Task: estimate the PBEsol, quasi-harmonic to first order result for SrGd2B2N4 [Immm].
Answer: linear thermal expansivity α averaged from 300 K to 1000 K using the PBEsol functional 11.0 10⁻⁶/K, mean linear thermal expansivity at 300 K calculated with the PBEsol functional 9.7 10⁻⁶/K, Grüneisen γ (PBEsol, 300 K) 1.62 and thermal pressure coefficient αK_T at 300 K (PBEsol) 3.85 MPa/K